DFT results

Compound	Symmetry	Theory	Formation energy [eV atom⁻¹]
PuMgBe2H8	P-3	r2SCAN	-0.3
Ac3Nb2N5S2	I4/mmm	r2SCAN	-1.8
Li2NiP2S6	P312	r2SCAN	-0.7
RbV2PS10	Pc	r2SCAN+rVV10	-0.8
Ca3SbP	C2/m	r2SCAN+rVV10	-1.2
Ni6InBi	P4/mmm	r2SCAN	0.1
LaSnOSe2	P4/nmm	r2SCAN+rVV10	-1.9
MgTcCl6	C2/m	r2SCAN+rVV10	-1.4
Nb2Al3	Fdd2	r2SCAN	-0.4
ScTiBe2Si2	P-3m1	r2SCAN	-0.6
ScTiFeSi2	C2/m	r2SCAN	-0.6
Ti2CrPt9	P4/mmm	r2SCAN	-0.7
AgZn8Ga6	R-3	r2SCAN	0.1
C2H6AlBr3Te	Pbcm	r2SCAN+rVV10	-0.5
CsPCl6	R-3m	r2SCAN+rVV10	-1.2
Rb6I5Br	C2/m	r2SCAN+rVV10	-1.8
GaMoO4F	P4/nmm	r2SCAN	-2.2
K2NaPaSe4	P2/m	r2SCAN+rVV10	-1.6
Sc2Mg2InGa	P-6m2	r2SCAN	-0.4
PdGa6Ge2	P-62m	r2SCAN	0.0
LiNiScF6	P42nm	r2SCAN+U	-3.4
ScMn6P4	P-6m2	r2SCAN	-0.7
Mg3Au4Al7	C2/m	r2SCAN	-0.4
NaCaNbO4	Cmcm	r2SCAN	-2.9